La-substituted polar orthorhombic Hf₀.₅Zr₀.₅O₂ with La on 6.25% of cation sites and 1.56% of the O sites vacant to compensate it, (001) film, +1% biaxial strain, Hf₁₅Zr₁₅La₂O₆₃ SQS cell, homogeneous polarization switching via Pbcm with O crossing the cation planes by PBEsol (remark: the same calculation in r2SCAN+rVV10 missed its lab check; real films switch at far lower fields) → intrinsic coercive field from the maximum slope of the switching path, forward 16.4 MV/cm, intrinsic E_c from the steepest slope of the path (backward) 16.1 MV/cm
hydroxylated (1̄11) surface of monoclinic HfO₂ with 2.3 terminal and 2.3 bridging OH groups per nm², surface Hf atom (bonded to 6 O, and to O of the adsorbate; 1.6 Å below the adsorbate-free surface's top heavy atom; one of 3 alike) beside intact adsorbed W(CO)6, adsorption density 0.76 nm⁻² by PBEsol ΔSCF on r²SCAN+rVV10 geometries (remark: its lab check passed, but had no case like this; its calibration, in a metal, may not carry over; a bond of the surface opens; less sure for a transition metal in a compound) → Hf 4f7/2 core ionization energy (relative to the vacuum level of the surface with no adsorbate, calibrated using one experimental peak) 21.05 eV
a-Si₃N₄ surface bearing 4.3 NH₂ groups and 4.3 NH groups per nm², reaction [C4H11N]* + MoCl5 → [C4H11N]·MoCl5 at a full inhibitor layer of butylamine (bound by BuNH2 → C4H11N*; 1.7 per nm²), surface cell area 1.16 nm², p = 10 Pa by transition-state theory on r²SCAN+rVV10 (remark: not checked against measurements; an unconfirmed saddle; its edge-sharing tetrahedra may be unusually reactive; one patch of a glass that a learned potential made; the slab has a lower form; with estimated vibrations) → lg(r_net / s⁻¹) per site, competing pathways excluded, T = 250 °C -1.7, lg(r_net / s⁻¹) per site, competing pathways excluded, T = 400 °C 1.6, lg(r_net / s⁻¹) per site, competing pathways excluded, T = 550 °C 3.2
boron diffusion in bulk body-centered cubic molybdenum by RPBE (remark: the same calculation in r2SCAN missed its lab check) → migration barrier of the interstitial B 1.20 eV
SnO2 (P42/mnm) with Nb on 2.08% of the Sn sites (5.7×10²⁰ cm⁻³), periodic array of neutral dopants, at the undoped r2SCAN lattice, no spin-orbit coupling by r2SCAN (remark: not checked against measurements; dopant states pin the Fermi level, so the carrier count is an estimate) → mean energy of the second-lowest Nb d level in the conduction band (above the valence band edge) 2.71 eV, bottom of the second-lowest Nb d level in the conduction band (above the valence band edge) 2.68 eV, top of the second-lowest Nb d level in the conduction band (above the valence band edge) 2.72 eV, filling of the second-lowest Nb d level in the conduction band 1 %, share on Nb of the second-lowest Nb d level in the conduction band 70 %
As + I system (two neutral atoms in free space), for the lowest-energy unrestricted determinant found by scalar-relativistic LDA (remark: unlike r2SCAN's) → difference between the numbers of majority- and minority-spin electrons at 0.35 Å 2, difference between the numbers of majority- and minority-spin electrons at 0.4 Å 2, difference between the numbers of majority- and minority-spin electrons at 0.6 Å 2
loss of a C atom from CH₃C* to the Co(0001) surface, leaving CH₃* + C* by rev-vdW-DF2 → stretched C–C distance of the dissociating bond in the transition state 2.09 angstrom, imaginary frequency of the transition state (magnitude, rigid slab) 346 cm⁻¹, q_Bader(ads) at the TS -0.63 e, ZPE correction to the forward barrier -0.07 eV
phosphosilicate glass (PSG) with P:Si = 1:8 (Si₃₂P₄O₇₄ model), one triplet O2 molecule, at the migration bottleneck of one glass model, centred 2.11 Å from the nearest atom before gas insertion, tightest contact 2.49 Å from guest O to host O by PBE0-D3(BJ) on r²SCAN+rVV10 geometries (remark: not checked against measurements; the glass is a bond-switching model; the search can miss sites where the gas takes an electron or reacts) → gas permeation barrier, taken as the maximum insertion energy along the easiest path through the glass with respect to the free gas 0.66 eV, overall diffusion barrier along the optimal minimum-energy path (MEP) through the glass, referenced to the lowest-energy site 0.90 eV
C (Fd3̄m), Bᵢ defect, 1×10²⁰ cm⁻³ of defects in the +1 charge state, neglecting phonon-carrier scattering by PBEsol (partly with r²SCAN force constants) + T-matrix and Boltzmann transport (remark: the same calculation in r2SCAN missed its lab check on dopants that give free carriers; from a small supercell, whose images affect the defect strongly) → average phonon-defect scattering rate at 4 THz due to force-constant changes only 4.9 ns⁻¹, average phonon-defect scattering rate at 6 THz due to force-constant changes only 47 ns⁻¹, average phonon-defect scattering rate at 8 THz due to force-constant changes only 250 ns⁻¹, average phonon-defect scattering rate at 12 THz due to force-constant changes only 230 ns⁻¹, average phonon-defect scattering rate at 16 THz due to force-constant changes only 140 ns⁻¹, average phonon-defect scattering rate at 24 THz due to force-constant changes only 100 ns⁻¹
clean RuAl(110) slab, surface Ru atom (bonded to 6 Al and 4 Ru, and to O of the adsorbate; level with the adsorbate-free surface's top heavy atom; one of 2 alike) beside reacted RuO4 (split into O2Ru (on Al and Ru) and 2 × O (on Al and Ru)), adsorption density 1.00 nm⁻² by PBEsol ΔSCF on r²SCAN+rVV10 geometries (remark: its lab check passed, but had no case like this; other products may be lower) → binding energy offset of the ruthenium 3d5/2 photoemission peak from the substrate's own peak 0.30 eV
Ti/1T-TiS₂ monolayer with one upper-face S monovacancy (one Ti atom, no substrate) by rev-vdW-DF2 on r²SCAN+rVV10 geometries (remark: not checked against measurements; a trap on the path costs more to leave; assumes that the spin changes freely) → through-layer migration barrier for an atom landing on the upper face, relative to its landing site 1.08 eV, energy barrier for penetration through the sheet from below, measured from the landing site 1.41 eV
amorphous Al₂O₃ with 7.2 OH per 100 Å² of surface, aniline adsorbed, surface cell area 1.11 nm², p = 10 Pa by transition-state theory on rev-vdW-DF2//r²SCAN+rVV10 (remark: not checked against measurements; one patch of a glass that a learned potential made; the slab has a lower form) → log10 of the fractional coverage of physisorbed or chemisorbed intact molecules in equilibrium with the gas at 250 °C, not counting reactions -2.2
non-crystalline In-Zn oxide of metal composition In:Zn = 2:1, O atom (bonded to 3 In at 2.04 to 2.15 Å), no defects, quench #1 by LAK on r²SCAN geometries (remark: such values missed their lab check; a learned potential made the glass) → ¹⁷O QCC (C_Q) 4.20 MHz
clean Si0.5Ge0.5(001)-2×1, strained to the lattice of Si (−2.0%), reaction SiH4(g) → SiH3* + H* (dissociative adsorption; SiH3 goes to the Si atom and H to the Ge atom) at the two atoms of one dimer (bare Si and bare Ge), 2.36 nm² cell by transition-state theory on r²SCAN+rVV10 (remark: this method missed its lab check on barriers; one random arrangement of the alloy) → log rate (base 10, s⁻¹ per free site) with the gas at 1 Torr as the initial state, at 400 °C 1.6, log rate (base 10, s⁻¹ per free site) with the gas at 1 Torr as the initial state, at 600 °C 2.0, log rate (base 10, s⁻¹ per free site) with the gas at 1 Torr as the initial state, at 800 °C 2.3, log rate (base 10, s⁻¹ per free site) with the gas at 1 Torr as the initial state, at 1000 °C 2.5, log10 of the rate coefficient in s⁻¹ for crossing the barrier out of the adsorbed state at 400 °C 8.6, log10 of the rate coefficient in s⁻¹ for crossing the barrier out of the adsorbed state at 600 °C 9.4
TaN (P6̄m2), randomly placed C atoms on N sites, N-site fraction 24%, overall site fraction 11.8/100 by PBEsol → typical C–C nearest-neighbor distance 2.92 angstrom, typical separation of C from its nearest N neighbour 2.87 angstrom, typical separation of C from its nearest Ta neighbour 2.21 angstrom, typical N–N nearest-neighbor distance 2.86 angstrom, typical separation of N from its nearest Ta neighbour 2.21 angstrom, typical Ta–Ta nearest-neighbor distance 2.86 angstrom
W(CH₃)₃ adsorbate on W(110) by optB88-vdW//rev-vdW-DF2 (remark: the same calculation in rev-vdW-DF2 missed its lab check) → formation energy referenced to solid W and gas-phase CH₄ and H₂ 1.53 eV
wurtzite GaN alloyed with Gd at 16.7% of the cation sites, (0001) film, -2% epitaxial strain, one Ga₄₀Gd₈N₄₈ SQS supercell by LDA (remark: not checked against measurements) → longitudinal sound velocity v_33^D 6.89 km s⁻¹
clean In₂O₃(111), bixbyite (D5_3) structure, reaction In* + 3 HCl(g) + 2 CH3CN(g) → In vacancy holding 3 H + InCl3(CH3CN)2(g) at a top In atom (originally bonded to 5 O), surface unit cell of 1.78 nm² by RPBE//r²SCAN+rVV10 (remark: not checked against measurements) → overall reaction energy per removed atom -2.34 eV
amorphous InGaZnO4, In atom (bonded to 5 O; 2.24 Å from the defect) at an O vacancy (charge +2; the missing O was bonded to 1 In and 2 Zn; nearest metals In at 2.2 Å, Zn at 2.4 Å, Zn at 2.5 Å, Ga at 2.7 Å and Ga at 2.8 Å) by r2SCAN (remark: such values missed their lab check, which had only other elements; a learned potential made the glass; the sign means little, as η is near 1) → ¹¹⁵In C_Q 207 MHz, asymmetry η_Q of the quadrupole coupling tensor 0.95
*CHCHCHCHCHCHCCH → *CHCHCHCHCHCHCC + *H over Cu(111) by r²SCAN+rVV10//rev-vdW-DF2 (remark: not checked against measurements) → reaction energy relative to isolated adsorbed species, without coadsorbate interactions 0.13 eV
V(NEtMe)4 adsorbed on α-cristobalite SiO2(101) with 4.9 single silanols per nm², coverage 0.61 per nm², intact by r²SCAN+rVV10 → Q_Bader(adsorbate), net 0.11 e, vacuum level shift upon adsorption -0.59 eV, size of the Hirshfeld-partitioned spin moment on the adsorbed species 1.03 μ_B
MgO (Fm-3m), Fe on Mg's site, in its lowest form at each charge by HSE06 (remark: not checked against measurements) → defect relaxation volume for q = 0 1.9 Å3
α-PtBi₂, r2SCAN-relaxed structure, a < b < c by LAK + Boltzmann transport with a constant relaxation time (remark: the same calculation in r2SCAN missed its lab check on Hall coefficients for a constant mean free path; without dispersion, so weakly bound layers or chains may lie too far apart) → initial slope dρ_H/dB of the ordinary Hall resistivity for B ∥ a at 295 K (negative if electron-like) -15.6 ×10⁻¹⁰ m³/C, low-field Hall coefficient R_0 for H ∥ b at T = 295 K -21.1 ×10⁻¹⁰ m³/C, weak-field ordinary Hall constant at 295 K for a c-axis field (positive if hole-like) -13.6 ×10⁻¹⁰ m³/C, orientation-averaged normal Hall coefficient at 295 K (low field, negative for n-type conduction) -16.8 ×10⁻¹⁰ m³/C
Pd₂Al₃ (P3̄m1), Pdᵢ defect by r²SCAN + transition-state theory with r²SCAN vibrations (remark: this method missed its lab check on diffusion in compounds; a lower path may exist) → base-10 logarithm of the c-axis defect diffusivity in cm²/s at 300 °C -40.0